Within hybrid DFT (HSE06), a Ge vacancy near the interface of HfO2 on Ge(001) (3.2 Å into the Ge from interface 1, the upper (001) face of Ge against HfO2, at a site bonded to 4 Ge, Fermi level at the VBM of Ge, against Ge) (remark: one site in one model; includes a wider rearrangement of the stack; not converged with the cell's size; not checked against measurements) is found to have a formation energy of the -1 charge state of 1.76 eV and a formation energy of the -2 charge state of 2.52 eV.

H_i near the a-Al2O3/a-InGaZnO4 interface (d = 5.2 Å from interface 2 into a-Al2O3, bonding: 1 O (q = +1), 1 Al (q = -1), E_F = VBM of a-InGaZnO4, reference: molecular H2) was studied in HISS (remark: one site in one model; its depth differs with its charge; not checked against measurements), where its formation energy of the -1 charge state equals 5.00 eV.

Within rev-vdW-DF2, NH2 adsorbed on Si-terminated TaSi2(10-12) precovered with 7.9 N per nm² (1.53 nm² cell) (remark: this method missed its lab check on clean surfaces; the surface itself rearranges; the search may have missed a lower arrangement of the layer; may include a further rebuilding of the surface) is found to have a formation energy (reference species: NH3(g), H2(g)) of -1.33 eV and an E_ads − E_ads(clean surface), positive if weaker of -0.10 eV.

a Ga vacancy near the GaAs(110)/HfO2 interface (3.3 Å into the GaAs from interface 2, the lower (110) face of GaAs against HfO2, at a site bonded to 4 As, Fermi level at the VBM of GaAs, against α-Ga) was studied in DFT (r2SCAN) (remark: one site in one model; the defect moves or rebonds away from this site; not converged with the cell's size; not checked against measurements), where its formation energy of the +3 charge state equals 3.36 eV.

Within r²SCAN+rVV10//rev-vdW-DF2, SiH2CH3 adsorbed at Co/Si-terminated CoSi(100) with 1.3 nm⁻² of pre-adsorbed iPr-amd (1.56 nm² cell, iPr-amd: N,N'-diisopropylacetamidinate) (remark: the same calculation in rev-vdW-DF2 missed its lab check on clean surfaces; the slab's lower magnetic state isn't used) is found to have an E_form (ref. CH4(g), SiH4(g), H2(g)) of -1.30 eV.

Within r²SCAN+rVV10//rev-vdW-DF2, Cu adatom on Al-terminated θ-CuAl2(001) with 19.2 H per nm² preadsorbed (1.46 nm² surface supercell) (remark: the same calculation in rev-vdW-DF2 missed its lab check on clean surfaces) is found to have a ΔE_form vs. Cu(s) of -0.47 eV.

Within RPBE//rev-vdW-DF2, SiH2Cl adsorbed on Si-terminated IrSi(011) (axes b < a < c) precovered with 7.6 Si per nm² (1.57 nm² cell) (remark: the same calculation in rev-vdW-DF2 missed its lab check on clean surfaces) is found to have an E_form (ref. SiH4(g), HCl(g), H2(g)) of -1.06 eV and an E_ads − E_ads(clean surface), positive if weaker of 0.59 eV.

Within optB88-vdW//rev-vdW-DF2, HCO adsorbed on Ru(0001) already carrying 9.8 O adatoms per square nanometre (1.02 nm² surface supercell) (remark: the same calculation in rev-vdW-DF2 missed its lab check on clean surfaces) is found to have an E_form (ref. CH4(g), H2O(g), H2(g)) of 1.64 eV.

S_O near the a-Al2O3/monolayer MoS2 interface (3.6 Å into the amorphous Al2O3 from interface 1, at a site bonded to 3 Al, Fermi level at the VBM of monolayer MoS2, against orthorhombic S8 and O2 molecules) was studied in HSE06+D3(BJ) (remark: one site in one model; not converged with the cell's size; not checked against measurements), where its formation energy of the +1 charge state equals 3.34 eV.

Within DFT (r2SCAN), V(Ru)^{0} in Ru2Al3 (space group I4/mmm, tetragonal) (chemical-potential range limited by precipitation of the pure elements or by vacancies forming spontaneously, without other compounds as competing phases) (remark: not checked against measurements) is found to have a defect formation energy (Ru-rich) of 2.63 eV and a defect formation energy (Al-rich) of 0.71 eV.

Within r²SCAN+rVV10//rev-vdW-DF2, incoming O atom adsorbed on Rh(211) with 3.7 CHC per nm² already on the surface (1.07 nm² surface supercell) (remark: the same calculation in rev-vdW-DF2 missed its lab check on clean surfaces; the slab's lower magnetic state isn't used) is found to have a formation energy (reference species: H2O(g), H2(g)) of 0.45 eV and an E_ads − E_ads(clean surface), positive if weaker of 0.35 eV.

Within rev-vdW-DF2, Al(CH3)3Cl adsorbed on Al-terminated D023-ZrAl3(110) (remark: this method missed its lab check) is found to have an E_form using solid Al and CH4, HCl and H2 gases as references of -0.35 eV.

Within DFT (r2SCAN), interstitial H near the interface of pseudomorphic In0.5Ga0.5P on GaAs(001) (4.2 Å into the GaAs from interface 1, bonded to 1 As + 1 Ga at charge +1, bonded to 1 Ga at charge -1, Fermi level at the VBM of GaAs, against H2 molecules) (remark: one site in one model; not checked against measurements) is found to have a formation energy of the +1 charge state of 0.98 eV and a formation energy of the 0 charge state of 1.91 eV.

H(ads) on Mo(321) predosed with Br to 7.2 atoms per nm² (1.11 nm² surface supercell) was studied in rev-vdW-DF2 (remark: this method missed its lab check on clean surfaces), where its formation energy w.r.t. H2 gas equals -0.74 eV and its E_ads − E_ads(clean surface), positive if weaker equals 0.03 eV.

Within DD-PBE0, F on O's site in amorphous In-Ga oxide (In:Ga = 1:1) (at an O site originally bonded to Ga at 1.88 Å, Ga at 1.90 Å, In at 2.18 Å, Fermi level at the conduction band minimum, against ½F2 and ½O2) (remark: a learned potential made the glass; not checked against measurements; one site in one model; a lower form exists; may include the glass's own relaxation; it settled at another place or with other bonds) is found to have an energy required to form the defect in charge state +1 of -0.55 eV.

Within DFT (r2SCAN), interstitial germanium close to the interface of a HfO2/SiO2 bilayer on (001)-oriented Si0.75Ge0.25 biaxially strained to the Si lattice constant (2.3 Å into the amorphous SiO2 from interface 4, the lower (001) face of Si0.75Ge0.25 against SiO2, bonded to 3 O at charge +2, bonded to 1 H + 1 O + 1 Si at charge 0, Fermi level at the VBM of Si0.75Ge0.25, against Ge) (remark: one site in one model; the defect moves or rebonds away from this site; not checked against measurements) is found to have a formation energy of the 0 charge state of 1.44 eV.